First-principles data

bare Ru(0001) surface, surface Ru atom (bonded to 9 Ru, and to C of the adsorbate; level with the adsorbate-free surface's top heavy atom; one of 3 alike) beside intact adsorbed CH3, coverage 0.99 per nm²; r2SCAN+rVV10; d_min(Ru–Ru) 2.59 Å; Ru-Ru bond length (max) 2.73 Å; Ru–C(ads) bond length 2.28 Å